Compound, Space group, Method, Nearest neighbours (Mg–Mg) [Å], Nearest neighbours (Y–Mg) [Å]
Y₂Mg₁₇, R-3m, r2SCAN meta-GGA, 2.90, 3.49